Within PBE0-D3(BJ)/SMD//B3LYP-D4, the aqueous cleavage of the Hf-O bond of Hf(OH)3-OZr(OH)3 (a cluster model of doped or mixed HfO2) by water (hydrolysis pathway, in pure water, 3 extra water molecules treated explicitly) (remark: this method missed its lab check; includes the metal's uptake of water; the metal may hold too few waters; forms with a further bridge, which can be much lower, were left out) is found to have a Gibbs energy change ΔG for forming the prereaction complex from the separated reactants at 25 °C of -57.0 kJ/mol, a free energy barrier to Hf–O bond breaking measured from the isolated reactants at 25 °C of -7.8 kJ/mol and a relative Gibbs energy of the post-reaction complex (25 °C, separated reactants as zero) of -17.6 kJ/mol.